[MS2] orthorhombic dinickel silicide, neutral silicon vacancy defect (Vac_Si), supercell of 24 atoms: electronic DOS in a window of about ±0.4 eV centered on the Fermi energy = 0.474 states/eV per atom
[PBEsol] tetragonal Al₆NbW [P4/mmm], neutral niobium-on-aluminum antisite (Nb_Al) (next to 8 Al, 2 Nb and 2 W), supercell of 32 atoms: electronic DOS in a window of about ±0.4 eV centered on the Fermi energy = 0.407 states/eV per atom